r2SCAN-D4/SMD//B3LYP-D4 with 12 explicit outer waters gives the aqueous half-reaction [Ru(OH)3(H2O)3] + H⁺ + e⁻ ⇌ [Ru(OH)2(H2O)4] (remark: the method's mean absolute error on like measurements is 0.30 V) a standard reduction potential vs SHE of -0.65 V.

r2SCAN-D4/SMD//B3LYP-D4 with 12 explicit outer waters gives the aqueous half-reaction [Ru(OH)4(H2O)2] + e⁻ ⇌ [Ru(OH)4(H2O)2]⁻ (remark: the method's mean absolute error on like measurements is 0.30 V) a standard reduction potential vs SHE of -0.27 V.

ωB97M-V/SMD//B3LYP-D4 with no outer waters and a literature proton hydration energy predicts that the aqueous half-reaction [Ru(NH3)3(H2O)3]³⁺ + e⁻ ⇌ [Ru(NH3)3(H2O)3]²⁺ (remark: this method missed its lab check; the method's mean absolute error on like measurements is 0.49 V) has a standard reduction potential vs SHE of 0.74 V.

r2SCAN-D4/SMD//B3LYP-D4 with 12 explicit outer waters gives the aqueous [AuCl(OH)(H₂O)₂]⁺/[AuCl(OH)]⁻ redox couple (2 e⁻, 2 H₂O released on reduction) (remark: the method's mean absolute error on like measurements is 0.30 V) a standard reduction potential vs SHE of 0.93 V.

ωB97M-V/C-PCM//B3LYP-D4 with no outer waters gives the aqueous half-reaction [MoOCl2(H2O)3] + H⁺ + e⁻ ⇌ [MoCl2(OH)(H2O)3] (remark: the same calculation in ωB97M-V/SMD missed its lab check) a standard reduction potential vs SHE of -0.05 V.

ωB97M-V/C-PCM//B3LYP-D4 with no outer waters and a literature proton hydration energy gives the aqueous half-reaction [Cu(CH2N5)2(H2O)3] + e⁻ ⇌ [Cu(CH2N5)2]⁻ + 3 H2O (ligand, in any protonation state: 5-aminotetrazolate) (remark: the same calculation in ωB97M-V/SMD missed its lab check) a standard reduction potential vs SHE of 0.85 V.

ωB97M-V/SMD//B3LYP-D4 with 12 explicit outer waters predicts that the half-reaction [SbF(OH)₅]⁻(aq) + 2 H⁺(aq) + 2 e⁻ → [SbF(OH)₃]⁻(aq) + 2 H₂O (remark: the method's mean absolute error on like measurements is 0.19 V) has a standard reduction potential vs SHE of 0.46 V.

PBE0-D3(BJ)/SMD//B3LYP-D4 with no outer waters predicts that the aqueous half-reaction [RuO2F2(H2O)] + H2O + 2 H⁺ + 2 e⁻ ⇌ [RuF2(OH)2(H2O)2] (remark: the same calculation in ωB97M-V/SMD missed its lab check; the method's mean absolute error on like measurements is 0.38 V) has a standard reduction potential vs SHE of 1.28 V.

PBE0-D3(BJ)/SMD//B3LYP-D4 with no outer waters and a literature proton hydration energy gives the aqueous half-reaction [Fe(C2H5NO2)(OH)(H2O)4]²⁺ + e⁻ ⇌ [Fe(C2H4NO2)(H2O)4]⁺ + H2O (ligand, in any protonation state: glycinate) (remark: the same calculation in ωB97M-V/SMD missed its lab check; the method's mean absolute error on like measurements is 0.38 V) a standard reduction potential vs SHE of 0.93 V.

PBE0-D3(BJ)/SMD//B3LYP-D4 with no outer waters predicts that the aqueous half-reaction [Ni(OH)(H2O)5]²⁺ + H⁺ + e⁻ ⇌ [Ni(H2O)6]²⁺ (remark: the same calculation in ωB97M-V/SMD missed its lab check; the method's mean absolute error on like measurements is 0.38 V; a ligand is largely a radical, so the oxidation state is only formal) has a standard reduction potential vs SHE of 2.72 V.

r2SCAN-D4/SMD//B3LYP-D4 with no outer waters and a literature proton hydration energy predicts that the aqueous half-reaction [IrCl(H2O)5]³⁺ + e⁻ ⇌ [IrCl(H2O)5]²⁺ (remark: the same calculation in ωB97M-V/SMD missed its lab check; the method's mean absolute error on like measurements is 0.26 V; a structure keeps a stray imaginary mode) has a standard reduction potential vs SHE of 2.33 V.

ωB97M-V/C-PCM//B3LYP-D4 with no outer waters gives the aqueous half-reaction [Fe(OH)4]⁻ + H⁺ + e⁻ ⇌ [Fe(OH)3(H2O)]⁻ (remark: the same calculation in ωB97M-V/SMD missed its lab check) a standard reduction potential vs SHE of -0.03 V.

r2SCAN-D4/SMD//B3LYP-D4 with 12 explicit outer waters gives the aqueous half-reaction [V(H2O)6]³⁺ + e⁻ ⇌ [V(H2O)6]²⁺ (remark: the method's mean absolute error on like measurements is 0.30 V) a standard reduction potential vs SHE of -0.42 V.

ωB97M-V/SMD//B3LYP-D4 with no outer waters predicts that the aqueous half-reaction [RuF2(OH)3(H2O)]⁻ + H⁺ + e⁻ ⇌ [RuF2(OH)2(H2O)2]⁻ (remark: this method missed its lab check; the method's mean absolute error on like measurements is 0.49 V) has a standard reduction potential vs SHE of 0.48 V.

ωB97M-V/SMD//B3LYP-D4 with 12 explicit outer waters predicts that the aqueous half-reaction [Ti(H2O)7]⁴⁺ + e⁻ ⇌ [Ti(H2O)6]³⁺ + H2O (remark: the method's mean absolute error on like measurements is 0.19 V) has a standard reduction potential vs SHE of 1.34 V.

LC-ωPBE-D3(BJ)/SMD//B3LYP-D4 with no outer waters predicts that the aqueous half-reaction [Ge(OH)3(H2O)2]⁺ + 2 H⁺ + 2 e⁻ ⇌ [Ge(OH)(H2O)3]⁺ + H2O (remark: the same calculation in ωB97M-V/SMD missed its lab check; the method's mean absolute error on like measurements is 0.44 V) has a standard reduction potential vs SHE of -0.24 V.

ωB97M-V/C-PCM//B3LYP-D4 with no outer waters gives the aqueous half-reaction [VO2(H2O)4]⁺ + H⁺ + e⁻ ⇌ [VO(OH)(H2O)4]⁺ (remark: the same calculation in ωB97M-V/SMD missed its lab check) a standard reduction potential vs SHE of 1.17 V.

ωB97M-V/SMD//B3LYP-D4 with no outer waters and a literature proton hydration energy predicts that the aqueous half-reaction [SnCl(H2O)5]³⁺ + 2 e⁻ ⇌ [SnCl(H2O)3]⁺ + 2 H2O (remark: this method missed its lab check; the method's mean absolute error on like measurements is 0.49 V) has a standard reduction potential vs SHE of 1.23 V.

r2SCAN-D4/SMD//B3LYP-D4 with no outer waters and a literature proton hydration energy predicts that the aqueous half-reaction [RuF3(H2O)3]⁺ + e⁻ ⇌ [RuF3(H2O)3] (remark: the same calculation in ωB97M-V/SMD missed its lab check; the method's mean absolute error on like measurements is 0.26 V) has a standard reduction potential vs SHE of 0.54 V.

ωB97M-V/SMD//B3LYP-D4 with 12 explicit outer waters gives the [Fe(C₃H₂O₄)(H₂O)₄]⁺/⁰ couple in water (ligand, in any protonation state: malonate) (remark: the method's mean absolute error on like measurements is 0.19 V) a standard reduction potential vs SHE of 0.60 V.

LC-ωPBE-D3(BJ)/SMD//B3LYP-D4 with no outer waters gives the half-reaction [Ru(OH)₂(H₂O)₄]⁺(aq) + H⁺(aq) + e⁻ → [Ru(OH)(H₂O)₅]⁺(aq) (remark: the same calculation in ωB97M-V/SMD missed its lab check; the method's mean absolute error on like measurements is 0.44 V) a standard reduction potential vs SHE of -0.03 V.

r2SCAN-D4/SMD//B3LYP-D4 with no outer waters and a literature proton hydration energy gives the aqueous half-reaction [Fe(C5H7O2)(H2O)4]²⁺ + e⁻ ⇌ [Fe(C5H7O2)(H2O)4]⁺ (ligand, in any protonation state: acetylacetonate) (remark: the same calculation in ωB97M-V/SMD missed its lab check; the method's mean absolute error on like measurements is 0.26 V) a standard reduction potential vs SHE of 0.50 V.

LC-ωPBE-D3(BJ)/SMD//B3LYP-D4 with no outer waters and a literature proton hydration energy gives the aqueous half-reaction [WO2(OH)2(H2O)2] + e⁻ ⇌ [WO(OH)4(H2O)]⁻ (remark: the same calculation in ωB97M-V/SMD missed its lab check; the method's mean absolute error on like measurements is 0.44 V) a standard reduction potential vs SHE of -0.69 V.

ωB97M-V/SMD//B3LYP-D4 with no outer waters and a literature proton hydration energy gives the aqueous half-reaction [RuF(H2O)5]³⁺ + e⁻ ⇌ [RuF(H2O)5]²⁺ (remark: this method missed its lab check; the method's mean absolute error on like measurements is 0.49 V) a standard reduction potential vs SHE of 2.71 V.